Task: estimate the DFT-r2SCAN result for a (0001)-oriented B1 Gd1 Ni4 surface (#191) (GdNi2-terminated, with 3 Ni beneath).
Answer: vacuum work function 4.02 eV

Task: estimate the DFT-r2SCAN result for a (0001)-oriented Cu2 Pd1 Pt3 surface (#164) (Pd-terminated, with Pt beneath).
Answer: vacuum work function 5.23 eV

Task: estimate the DFT-r2SCAN result for a (101)-oriented Co2 Y6 Zn1 surface (#71) (terminated by half a plane of Zn, with YCo beneath).
Answer: vacuum work function 3.40 eV

Task: estimate the DFT-r2SCAN result for a (0001)-oriented P4 Rh6 Sc1 surface (#174) (ScRh3P-terminated, with Rh3P3 beneath).
Answer: vacuum work function 4.36 eV

Task: estimate the DFT-r2SCAN result for a (01-12)-oriented C1 Zr3 surface (#166) (Zr-terminated, with ZrC beneath).
Answer: vacuum work function 3.10 eV

Task: estimate the r2SCAN+rVV10 result for the (001) surface of La2RhBi4 (P-4m2) (ending in La over Bi).
Answer: vacuum work function 2.74 eV

Q: What does DFT-r2SCAN give for a (110)-oriented double perovskite Ba2NiOsO6 surface (terminated by 2 O, with Ba2NiOsO2 beneath)?
A: The vacuum work function is 4.37 eV.

Q: What does DFT-r2SCAN give for a (110)-oriented Ga2 Pd1 Sc1 surface (#63) (Sc-terminated, with Pd beneath)?
A: The vacuum work function is 3.34 eV.

Q: What does DFT-r2SCAN give for a (10-10)-oriented C1 Ga1 Nb1 Ti1 surface (#187) (terminated by Ga (out of Ti2Ga), with 2 Nb (out of Nb2Ga) and 2 C beneath)?
A: The vacuum work function is 4.18 eV.

Task: estimate the DFT-r2SCAN result for a (10-11)-oriented La7 Pd3 surface (#186) (LaPd2-terminated, with 4 La beneath).
Answer: vacuum work function 2.88 eV

Task: estimate the DFT-r2SCAN result for a (110)-oriented MoPt2-type VPt2 surface (#71) (VPt2-terminated, with VPt2 beneath).
Answer: vacuum work function 5.01 eV

Q: What does DFT-r2SCAN give for a (10-11)-oriented Ag3 O1 surface (#162) (Ag-terminated, with O beneath)?
A: The vacuum work function is 5.03 eV.